Compound & System & Functional & Remark & Result \\
\hline
Ru on Al sites at the coincidence-matched interface of bilayer graphene with NiAl(110) & 1.04 nm² per solute atom, 9:20 coincidence of surface unit cells, 30° in-plane rotation, strain in graphene of 0.8% and -1.2% & r2SCAN+rVV10 & not checked against measurements; an idealized interface, with no sites tried inside the graphene & impurity segregation energy at the most favourable site with respect to a substitutional lattice site in bulk NiAl (negative = exothermic) -0.04 eV \\
S on Al sites at the coincidence-matched interface of N-terminated wurtzite AlN(000-1) with NiAl(110) & 1 solute per 0.93 nm², 8:11 surface unit cell match, twist angle 12.4°, AlN strain 3.7% and -2.7% & DFT-PBEsol & not checked against measurements; an idealized interface, with no sites tried inside the AlN & impurity segregation energy at the most favourable site with respect to a substitutional lattice site in bulk NiAl (negative = exothermic) -1.77 eV \\
Mg substituting for Ni at the Σ9 (221)[1-10] symmetric tilt grain boundary in CsCl-type NiAl & solute swapped for a Ni atom 2.8 Å from the plane of the boundary, one per 0.74 nm² of boundary area & DFT-r2SCAN & not checked against measurements & solute segregation energy, referenced to a substitutional site in bulk NiAl (negative values favour segregation) -0.33 eV \\
W substituting for Ni at the coincidence interface of NiAl(110) with O-terminated α-quartz SiO2(0001) & substituting for Ni 1.7 Å from the interface plane, one solute atom per 1.74 nm², matched at 15:8 surface cells, rotated by 30°, SiO2 strained by 2.9% and 0.8% & DFT-r2SCAN & not checked against measurements; an idealized interface, with no sites tried inside the SiO2; the partner has distorted & solute segregation energy, referenced to a substitutional site in bulk NiAl (negative values favour segregation) -0.71 eV \\